Simulation summary

r²SCAN gives MnCo3Ni3B3 (#186) a density ρ of 7.83 g/cm3, a cohesive energy (E_coh) of 5.18 eV/atom and a N(E_F) of 0.59 per eV per atom.

r²SCAN+U predicts that Cu5Al3F24 (#12) has a bulk elastic modulus of 69 GPa.